Cu2InGa (space group P4/mmm) was studied in HSE06 hybrid DFT, where its lowest optical phonon at the zone centre (negative if imaginary) equals 76.37 cm⁻¹. Within vdW-DF2, orthorhombic Li2TaNbO6 (space group Amm2, orthorhombic) is found to have a lowest optical phonon at the zone centre (negative if imaginary) of 60.62 cm⁻¹. monoclinic Li3Tl2Br5 (space group C2/m, monoclinic) (biaxially strained by +1% in the (001) plane, cell otherwise fixed) was studied in GGA-PBEsol, where its lowest optical phonon at the zone centre (negative if imaginary) equals 28.25 cm⁻¹, its mean electronic relative permittivity equals 4.093 and its long-wavelength refractive index (mean over directions) equals 2.023. Within GGA-PBEsol, orthorhombic PbCaO2 (space group Pnma, orthorhombic) (at p = 8 GPa) is found to have a lowest optical phonon at the zone centre (negative if imaginary) of 31.48 cm⁻¹, a mean electronic relative permittivity of 6.101 and a long-wavelength refractive index (mean over directions) of 2.470. Within MACE-MPA-0 (machine-learned potential), ZnTa2O6 (space group P42/mnm) is found to have a lowest optical phonon at the zone centre (negative if imaginary) of 41.14 cm⁻¹. Within MACE-MPA-0 (machine-learned potential), orthorhombic CaPbTi2O6 (space group Pmm2, orthorhombic) is found to have a lowest optical phonon at the zone centre (negative if imaginary) of 76.83 cm⁻¹. cubic LiPd2Si (space group Fm-3m, cubic) was studied in MACE-MPA-0 (machine-learned potential), where its lowest optical phonon at the zone centre (negative if imaginary) equals 129.3 cm⁻¹. Within r²SCAN+D4, orthorhombic SrZn2O3 (space group Immm, orthorhombic) is found to have a lowest optical phonon at the zone centre (negative if imaginary) of 95.88 cm⁻¹, a mean electronic relative permittivity of 4.139 and a long-wavelength refractive index (mean over directions) of 2.034. Within HSE06 hybrid DFT, trigonal bismuth oxysulfide (space group P-3m1, trigonal) ((0001) plane strained biaxially by +2%) is found to have a lowest optical phonon at the zone centre (negative if imaginary) of 58.44 cm⁻¹. monoclinic Rb2PbCd2Se4 (space group C2/m, monoclinic) (+1% uniaxial strain parallel to [010]) was studied in GGA-PBEsol, where its lowest optical phonon at the zone centre (negative if imaginary) equals 35.36 cm⁻¹, its mean electronic relative permittivity equals 6.513 and its long-wavelength refractive index (mean over directions) equals 2.552. Within HSE06 hybrid DFT, rhombohedral PdPt2Bi2 (space group R-3m, rhombohedral) ((0001) plane strained biaxially by -1%) is found to have a lowest optical phonon at the zone centre (negative if imaginary) of 78.06 cm⁻¹. Mg2SeTe (space group I-42d) (-1.2% biaxial strain in the (001) plane) was studied in r2SCAN meta-GGA, where its lowest optical phonon at the zone centre (negative if imaginary) equals 65.58 cm⁻¹, its mean electronic relative permittivity equals 4.672, its long-wavelength refractive index (mean over directions) equals 2.162 and its birefringence (extraordinary less ordinary index) equals 0.010. orthorhombic ordered CdS0.25Se0.75 (space group Pmn21, orthorhombic) was studied in Hartree-Fock, where its lowest optical phonon at the zone centre (negative if imaginary) equals 43.68 cm⁻¹. 1T-PtSe2 (space group P-3m1) was studied in HSE06+D3(BJ) (remark: doubtful: it relaxed to a cell whose proportions differ from the given one's by over 8%), where its lowest optical phonon at the zone centre (negative if imaginary) equals 188.7 cm⁻¹. Within HISS, cubic Ni3SnN (space group Pm-3m, cubic) (biaxially strained by +3% in the (111) plane, cell otherwise fixed) is found to have a lowest optical phonon at the zone centre (negative if imaginary) of 62.52 cm⁻¹. cubic LiZrIrSn (space group F-43m, cubic) was studied in GGA-PBEsol, where its lowest optical phonon at the zone centre (negative if imaginary) equals 155.1 cm⁻¹, its mean electronic relative permittivity equals 16.96, its long-wavelength refractive index (mean over directions) equals 4.118 and its birefringence (extraordinary less ordinary index) equals 0.000. tetragonal InAl4As4Sb (space group I-4m2, tetragonal) was studied in PET-MAD-S 1.6 (machine-learned potential), where its lowest optical phonon at the zone centre (negative if imaginary) equals 54.74 cm⁻¹. Within GGA-PBEsol, tetragonal LaCoGe3 (space group I4mm, tetragonal) is found to have a lowest optical phonon at the zone centre (negative if imaginary) of 111.9 cm⁻¹. Heusler TiCo2Si was studied in BLYP, where its lowest optical phonon at the zone centre (negative if imaginary) equals 202.5 cm⁻¹. In2Ga3N5 (space group I-4m2) was studied in GFN1-xTB (tight binding), where its lowest optical phonon at the zone centre (negative if imaginary) equals 64.25 cm⁻¹. Within PET-OMAD-S+D3(BJ) (machine-learned potential), trigonal CdZn3S3Te (space group P3m1, trigonal) is found to have a lowest optical phonon at the zone centre (negative if imaginary) of 27.01 cm⁻¹. Within r2SCAN meta-GGA, InGa3Al4Sb8 (space group R3m) is found to have a lowest optical phonon at the zone centre (negative if imaginary) of 24.29 cm⁻¹, a mean lattice thermal conductivity at 300 K of 19.20 W/(m K), a lattice thermal conductivity across the c axis at 300 K of 22.33 W/(m K) and a mean lattice thermal conductivity at 300 K with a single isotope of each element of 19.51 W/(m K). RbYLuF7 (space group Amm2) was studied in GGA-PBEsol, where its lowest optical phonon at the zone centre (negative if imaginary) equals 51.16 cm⁻¹, its mean electronic relative permittivity equals 2.246 and its long-wavelength refractive index (mean over directions) equals 1.498. tetragonal InGaAl2N4 (space group I-4, tetragonal) was studied in GGA-PBEsol, where its lowest optical phonon at the zone centre (negative if imaginary) equals 175.1 cm⁻¹.